{"formula": "perovskite BaTiO3 with 1 La for Ba and 1 Na for Ba in 8 formula units", "case": "lowest arrangement found, stress-free, space group Cm, pseudocubic axes a ≤ b ≤ c", "xc": "PBEsol", "remark": "not checked against measurements", "lattice parameter a [angstrom]": 3.948, "b lattice parameter [angstrom]": 3.964, "c-axis length [angstrom]": 3.964, "formula-unit volume [Å³]": 62.02, "average bond angle at anions shared by neighboring octahedra [deg]": 172.5, "maximum deviation of the cell angles from 90° [deg]": 0.2}
{"formula": "sodium- and boron-codoped wurtzite ZnO, with 16.7% and 16.7% of cation sites occupied, respectively", "case": "0 GPa, Zn32Na8B8O48 quasirandom supercell, single configuration", "xc": "r2SCAN+rVV10", "remark": "not checked against measurements", "lattice parameter a [angstrom]": 3.196, "unit-cell parameter c [angstrom]": 5.113}